Calculated properties

GGA-PBE run on InGaAl2O6 [No. 146], Sn_{Al} (site 2 of 2), 1-in-8 replacement finished: substitution energy = 5.33 eV
r²SCAN run on B33 ZrNi(010) surface, t_film = 19.7 Å finished: work function = 3.66 eV
GGA-PBE run on TiWAl4 [No. 38], W_{Ti}⁰, cell size N_atoms = 36 finished: mean outward shift of the defect site's first shell of neighbours = -0.003 Å, largest shift of a host atom = 0.076 Å
PET-MAD-S 1.6 (machine-learned potential) run on CuPt-ordered GaAlAs2(11-20) surface, t_film = 10.1 Å finished: surface energy = 0.78 J/m²
GGA-PBE run on GeSiCSn [P3m1], (11-20) surface, 3.7 Å film finished: surface energy = 0.69 J/m²
rev-vdW-DF2 run on AgPt3Au2(100) surface [No. 5], t_film = 9.3 Å finished: work function = 5.76 eV
PET-OMat-S+D3(BJ) (machine-learned potential) run on Ga4In4AsP3Sb4 [No. 156] finished: shear modulus (Hill average) = 26.97 GPa, Young's modulus (Hill average) = 69.51 GPa, elastic constant C11 = 93.73 GPa, elastic constant C12 = 40.01 GPa, elastic constant C13 = 27.10 GPa, elastic constant C33 = 117.2 GPa
GGA-PBEsol run on Na2PdAuPb2 [F222] finished: calculated band gap = 0.00 eV
PBE+D3 run on Ca4Sb2Se [No. 187] (remark: doubtful: it includes the strain energy of another functional's geometry) finished: energy of formation = -1.17 eV per atom
MACE-MPA-0 (machine-learned potential) run on In2AlGaO6 [R3] finished: transverse speed of sound in a polycrystal = 3.561 km/s, elastic Debye temperature = 530.0 K
GGA-PBE run on L12 AgPt3 [Pm-3m] finished: density = 18.03 g/cm³, mean distance to the nearest neighbour = 2.826 Å, lattice constant a = 3.997 Å, mean distance from Ag to its 12 nearest neighbours = 2.826 Å, mean distance from Pt to its 12 nearest neighbours = 2.826 Å [experiment: a = 3.9 Å (AuCu3 I type (L1_2))]
PET-MAD-S 1.6+D3(BJ) (machine-learned potential) run on HfZr3Sn4S16 [No. 10] finished: volume = 23.2 Å³ per atom